DFT results

crystal; symmetry; theory; magnetic moment [μB per atom]
Pt₇Cu₅ intermetallic; Pmm2; r2SCAN meta-GGA; 0.00